DFT results

* aqueous cleavage of the Si-H bond of SiH-H on an edge of a ten-atom cage cut from silicon and capped with H, as on a (100) face (a cluster model of silicon) by F⁻ with NH4⁺, 3 additional explicit water molecules, 1 M preassociated etchant, direct pathway without adduct formation: ωB97M-V/C-PCM//B3LYP-D4 (remark: this method missed its lab check; the change with temperature is unreliable; a lower path may exist) per-bond log10 TST rate (rate in s⁻¹) for 1 M preassociated etchant at T = 80 °C -3.5
* aqueous oxidation of the Si-As bond of SiF3-AsH2 (a cluster model of arsenic-doped silicon) by H2O2, 3 additional explicit water molecules, 1 M etchant, stepwise oxidation: LC-ωPBE-D3(BJ)/SMD//B3LYP-D4 (remark: this method missed its lab check; the change with temperature is unreliable) log10 of the pseudo-first-order Eyring rate constant per bond in s⁻¹ at 80 °C and 1 mol/L etchant -1.3
* Si–O bond cleavage in the low-k organosilicate cluster model Si(CH3)2(OH)–OSi(OH)3 by HF with HCl in aqueous solution, associative reaction path, 1 M etchant as a preformed complex, 3 added explicit waters: ωB97M-V/C-PCM//B3LYP-D4 (remark: this method missed its lab check; the change with temperature is unreliable) per-bond log10 TST rate (rate in s⁻¹) for 1 M preassociated etchant at T = 80 °C 3.1
* Si-O bond breaking by H3PO4 (aqueous, SiO_xN_y cluster model SiF3-OSi(NH2)3), 3 additional explicit water molecules, 1 M etchant, associative mechanism: LC-ωPBE-D3(BJ)/SMD//B3LYP-D4 (remark: this method missed its lab check; the change with temperature is unreliable) log10 of the pseudo-first-order Eyring rate constant per bond in s⁻¹ at 80 °C and 1 mol/L etchant 8.8, log10 of the pseudo-first-order Eyring rate constant per bond in s⁻¹ at 160 °C and 1 mol/L etchant 9.4